When monoclinic In5GaAs2Sb4 (Cm, No. 8) (-0.5% equibiaxial strain in (010)) is calculated with r²SCAN, the lattice parameter a is 19.36 Å, the lattice parameter b is 4.508 Å, the cell parameter along the c axis is 8.938 Å, the ρ is 5.601 g/cm³, the average nearest-neighbor distance is 2.669 Å and the shortest As–neighbor distance in the first coordination shell is 2.485 Å. When rhombohedral ReAgF6 (R-3, No. 148) is calculated with GGA-PBEsol, the atomic volume is 15 Å³ per atom. We ran LDA on rhombohedral Sr2SeI2 (R-3m, No. 166) and found that its wavenumber of the lowest-lying optical phonon at the Brillouin zone centre (negative if imaginary) is 50.20 cm-1. When Cs2MoBr5I (I4mm) (-2.25% biaxial strain in the (001) plane) is calculated with r²SCAN, the DOS near EF (about ±0.2 eV) is 0.601 states/eV per atom, the degree of spin polarisation around EF is 100 % and the largest atomic spin magnetic moment is 1.786 μB. We ran TASK on rhombohedral LaCr2AlO6 (R3, No. 146) (remark: not the ground state) and found that its calculated bandgap energy is 1.5 eV. We ran GGA-PBEsol on Ni3Cu2Zn3 (Immm) (+3% biaxial strain in the (001) plane, other dimensions held) and found that its DOS near EF (about ±0.2 eV) is 0.416 states/eV per atom, its E(ε) − E(0) is 23.60 meV atom⁻¹ and its average in-plane stress (tensile positive) is 10.19 GPa. When monoclinic Mg3Cd2HgTe6 (Cm, No. 8) (-1.5% axial strain in the [100] direction) is calculated with GGA-PBEsol, the hole conductivity effective mass (directional harmonic mean) is 0.250 mₑ, the E(ε) − E(0) is 0.863 meV atom⁻¹ and the stress along the uniaxial loading direction (positive for tension) is -0.519 GPa. When rhombohedral Ti2PbN (R-3m, No. 166) is calculated with HSE, the calculated bandgap energy is 0.0 eV.